DFT results

threefold-coordinated N with a dangling bond (bonded to two Si and one Ga) near Si3N4/GaN interfaces on polar GaN faces, 1.1 Å into the amorphous Si3N4 from interface 1, the Ga face, (0001), of GaN against Si3N4, total charge 0, reaction: N• + H2 → N-H + H by r²SCAN (remark: one path at one site in one model; the released atom ends up bonded, not free; the products have a lower arrangement; not checked against measurements) -> FS energy referenced to the separated reactants, neutral dangling bond and gas-phase H2 0.92 eV
dangling bond of O3≡Si• type near the SiO2/Si0.75Ge0.25(110) interface (Si0.75Ge0.25 strained to Si), 4.3 Å into the amorphous SiO2 from interface 2, total charge 0, reaction: Si• + H2 → Si-H + H by HISS (remark: one path at one site in one model; the products have a lower arrangement; the same calculation in HSE06 missed its lab check) -> FS energy referenced to the separated reactants, neutral dangling bond and gas-phase H2 0.43 eV
a Ge dangling bond (backed by three Ge) near the interface of GeO2 on Ge(001), 0.9 Å into the Ge from interface 1, total charge 0, reaction: Ge• + H2 → Ge-H + H by r²SCAN (remark: one path at one site in one model; the end is hardly a minimum; not checked against measurements) -> FS energy referenced to the separated reactants, neutral dangling bond and gas-phase H2 1.55 eV
threefold-coordinated C atom with one dangling bond and three Si neighbours, near the interface between Al2O3 and 4H-SiC(0001), 1.0 Å into the 4H-SiC from interface 2, the C face, (000-1), of 4H-SiC against Al2O3, total charge 0, reaction: among the atoms of C• + H2, a step that breaks C-H and Al-H and forms C-H, Al-H and Al-H by HISS (remark: one path at one site in one model; the dangling bond's spin starts on another atom; an end point may not be fully relaxed; the same calculation in HSE06 missed its lab check) -> FS energy referenced to the separated reactants, neutral dangling bond and gas-phase H2 0.87 eV, reaction energy from isolated reactants to isolated products 0.28 eV
O_3≡Si• defect near the SiO2/Si(001) interface (model 2), 2.6 Å into the amorphous SiO2 from interface 1, total charge 0, reaction: Si• + H2 → Si-H + H by HSE (remark: one path at one site in one model; the products have a lower arrangement; this method missed its lab check) -> FS energy referenced to the separated reactants, neutral dangling bond and gas-phase H2 0.46 eV
threefold-coordinated Si atom with one dangling bond and three C neighbours, near the interface between SiO2 and 4H-SiC(1-100), 0.3 Å into the 4H-SiC from interface 2, total charge 0, reaction: Si• + H2 → Si-H + H by r²SCAN (remark: one path at one site in one model; the end was held apart, and is no minimum; the same calculation in HSE06 missed its lab check) -> FS energy referenced to the separated reactants, neutral dangling bond and gas-phase H2 0.87 eV
an N dangling bond (backed by two Si) near the interface of Si3N4 on the polar faces of Al0.25Ga0.75N, 3.3 Å into the amorphous Si3N4 from interface 2, the N face, (000-1), of Al0.25Ga0.75N against Si3N4, total charge 0, reaction: N• + H2 → N-H + H by r2SCAN+rVV10 (remark: one path at one site in one model; the released atom ends up bonded, not free; not checked against measurements) -> FS energy referenced to the separated reactants, neutral dangling bond and gas-phase H2 -0.84 eV, reaction energy from isolated reactants to isolated products 0.37 eV